{"compound": "amorphous InGaZnO4 with a low mass density of 4.75 g cm⁻³", "system": "In atom (neighbours O at 2.08, 2.13 and 2.15 Å; H at 2.19 Å; nearest metal Zn at 3.00 Å; 1.81 Å from the defect) with the most spin in its sphere at an O vacancy holding one H (charge 0; as H on metal; the missing O was bonded to 1 In, 1 Ga and 1 Zn; nearest metals In at 1.8 Å, Zn at 2.0 Å, Ga at 2.3 Å, In at 3.7 Å and Zn at 4.1 Å)", "method": "LAK on r2SCAN geometries", "remark": "not checked against measurements; a learned potential made the glass; the isotropic part lacks core polarization; this form is never the stable one in HSE06", "A_iso(¹¹⁵In) [MHz]": 4501, "¹¹⁵In A-tensor principal value (smallest by absolute value) [MHz]": 4420, "intermediate-magnitude principal value of the ¹¹⁵In hyperfine tensor [MHz]": 4435, "principal value of A(¹¹⁵In) with the largest magnitude [MHz]": 4648}